Computed values

Within r2SCAN ΔSCF on r2SCAN+rVV10 geometries, a Cl atom (bonded to 2 La of the surface) of reacted SiHCl3 (split into Cl2HSi (on La and O) and Cl (on La)) on bare hexagonal La2O3(0001) (coverage 0.83 per nm²) (remark: not checked against measurements; other products may be lower) is found to have an initial-state part of the Cl 2p3/2 shift (relative to Cl bonded to Si in gaseous SiHCl3) of -2.58 eV.
Palladium diffusion by exchange with a vacancy in Nb$_2$N [No. 162] (substitutional on the Nb site, paired with V_Nb) was studied in optB86b-vdW on r2SCAN geometries (remark: not checked against measurements; activation energies built on it missed their lab check), where its migration barrier (within the (001) plane) equals 3.04 eV, its upper bound on the migration barrier (in all three dimensions) equals 3.13 eV and its top of the highest hop in which the guest moves (above the lowest guest-vacancy pair) equals 0.98 eV.
Be and Si co-doped wurtzite AlN (8.33% and 8.33% of cation sites, respectively) (fully relaxed Al$_{40}$Be$_4$Si$_4$N$_{48}$ supercell, one special quasi-random structure) was studied in HSE06 on r2SCAN+rVV10 geometries (remark: this method missed its lab check), where its theoretical band gap (counting any defect levels) equals 5.28 eV.
Within HSE06, H-decorated O vacancy near the interface of amorphous HfO$_2$ on amorphous SiO$_2$ (in the amorphous HfO$_2$, 2.7 Å away from interface 1) (remark: one site in one model; a metastable level; the glass itself may hold the carrier; this method missed its lab check) is found to have a transition level above valence band of amorphous HfO2 (+1/0) of 5.10 eV.
gaseous SnH2F (name: fluorodihydridotin) was studied in G0W0@ωB97X-D3(BJ)//ωB97X-D3(BJ) (remark: not checked against measurements), where its binding energy of occupied level 7 (counted from the highest, with levels of like energy grouped) equals 17.0 eV, its binding energy of occupied level 8 (counted from the highest, with levels of like energy grouped) equals 17.6 eV and its binding energy of occupied level 9 (counted from the highest, with levels of like energy grouped) equals 34.8 eV.
Within HSE06, the iridium interstitial in alpha-Al$_2$O$_3$ [No. 167] (most favourable atomic arrangement for each defect charge) (remark: not checked against measurements) is found to have a transition level above valence band (+2/+1) of 4.55 eV, a pressure coefficient of the transition level's height above the valence band (+2/+1) of 7 meV/GPa and a pressure coefficient of the transition level's depth below the conduction band (+2/+1) of 44 meV/GPa.
Within a mean-field microkinetic model on rev-vdW-DF2 (worse than guessing on published processes), thermal ALD of Ru on Ru(10-11) from Ru(acac)2(CO)2, then N2H4 (doses: 10 Pa for 2 s then 100 Pa for 10 s, with 5 s purges, acac: acetylacetonate) (remark: this model missed its lab check; the precursor already loosens a ligand as it lands; the model has no sink for the precursor's carbon, so any that stays limits growth; rests on which adsorbates are assumed to crowd each other; the precursor may go on decomposing, so the real window may end far lower; the film may be impure) is found to have a lowest temperature of the ALD window (scanned from 50 to 400 °C) of 325 °C.
Within harmonic transition-state theory on r2SCAN+rVV10//rev-vdW-DF2, the step Rh(acac)(CO)$_2$* → Rh(CH$_3$C(O)CHC(CH$_2$)O)(CO)$_2$* + H* on the (211) surface of rhodium precovered with 7.9 O atoms per square nanometre (1.78 nm² cell, acac: acetylacetonate) (remark: the same calculation in rev-vdW-DF2 missed its lab check on clean surfaces' barriers; the surface itself rearranges; the layer rearranges into a higher form than its reference, and a lower one may exist; the slab's lower magnetic state isn't used; may be too fast, as any rise to the separated fragments isn't counted) is found to have a log10 of the forward rate constant in s⁻¹ (200 °C) of 3.9, a log10 of the forward rate constant in s⁻¹ (300 °C) of 5.3 and a log10 of the forward rate constant in s⁻¹ (400 °C) of 6.3.
Within HSE06 on r2SCAN+rVV10 geometries, antipolar orthorhombic (Pbca) HfO$_2$ doped with 6.25 cat.% Gd, charge-compensated by oxygen vacancies on 1.56% of the O sites (Hf$_{30}$Gd$_2$O$_{63}$ SQS supercell, one configuration, matched to the polar phase's (001) plane at +2% biaxial strain, own lowest-energy orientation) (remark: not checked against measurements; 4f levels left out) is found to have a highest filled level relative to the polar Pca21 film's (aligned at the anions) of -0.04 eV and a lowest empty level relative to the polar Pca21 film's (aligned at the anions) of 0.56 eV.
Within r2SCAN+rVV10 on rev-vdW-DF2 geometries, an ordered monolayer of the phosphonic acid C6H2F5O3P (R-PO(OH)2 → RPO3H* + ½ H2, R = pentafluorophenyl) on adsorbate-free Ir(111) surface (molecules packed at 3.93 per nm², 2 to a cell) (remark: this kind of calculation missed its lab check; such changes were mostly too negative) is found to have a change in work function on coating of -0.84 eV.
the surface reaction SiH$_3$Cl* → SiH$_2$Cl* + H* over PtSi(011), Si-terminated, axes b < a < c, with a preadsorbed F density of 5.1 per nm² (slab cell with a surface area of 1.58 nm²) was studied in r2SCAN+rVV10//rev-vdW-DF2 (remark: not checked against measurements; the surface itself rearranges; the layer rearranges into a higher form than its reference, and a lower one may exist; the products may have a lower form, or attract), where its reaction energy (each species adsorbed separately) equals 0.74 eV.
A surface C atom (bonded to 3 H, and to C of the adsorbate; 0.2 Å above the adsorbate-free surface's top heavy atom) beside reacted MeCHO (turned into C3H7O (with CH3 from the slab, on Si)) on a-SiO$_2$ carrying 2.1 trimethylsilyloxy groups and 2.1 OH per square nanometre (at a coverage of 0.69/nm²) was studied in r2SCAN ΔSCF on r2SCAN+rVV10 geometries (remark: its lab check passed, but had no case like this; one small patch, and a learned potential made the glass; the surface is metastable, as it has a lower form; other products may be lower), where its core-level C 1s binding energy (from the vacuum level of the adsorbate-free surface, calibrated to one measured line) equals 289.36 eV.
Within ωB97M-V//ωB97X-D3(BJ), the gas-phase dissociation BMe2(SMe)⁺ → BMe2 + SMe⁺ (rearranged) (remark: not checked against measurements) is found to have a dissociation energy at 0 K of 3.50 eV.
Within HSE06//r2SCAN+rVV10, formerly bare GaN(10$\bar{1}$0) after exchanging 2.0 N per nm² for Br at 3 Br per N (0.99 nm² slab cell) is found to have a shift of the vacuum level from the unmodified surface (against the potential deep in the slab) of 1.37 eV.
Ti(CH3)Cl adsorbed on Si/Ti-terminated Ti5Si3(0001) was studied in rev-vdW-DF2 (remark: the program warned about an electronic state), where its shortest bond from adsorbate Ti to surface Si equals 2.57 Å, its shortest bond from adsorbate Ti to surface Ti equals 2.61 Å, its shortest bond from adsorbate C to surface Ti equals 2.37 Å, its shortest bond from adsorbate Cl to surface Ti equals 2.50 Å, its Ti-C bond length within the adsorbate equals 2.18 Å and its longest C-H bond length within the adsorbate equals 1.12 Å.
Within rev-vdW-DF2, SiH3SiH2SiH2 adsorbed on Si-terminated tetragonal MoSi2(112) precovered with 3.6 (Cp) per nm² (slab cell with a surface area of 1.65 nm²) (remark: this method missed its lab check on clean surfaces; the layer rearranges into a higher form than its reference, and a lower one may exist; the search may have missed a lower arrangement of the layer; the clean surface's cell may differ in width) is found to have a change in adsorption energy from the clean surface (positive if weaker) of 0.95 eV.